DFT results

Rb2HOBr in P21/m, (100) surface, 13.1 Å film / LDA (remark: doubtful: it includes the strain energy of another functional's geometry) / γ_surf: 0.2 J/m2
PtAg(110) surface in P4/nmm, No. 129, 7.9 Å thick layer / GGA-PBEsol (remark: doubtful) / electronic density of states near the Fermi level (within about 0.2 eV): 0.746 states/eV per atom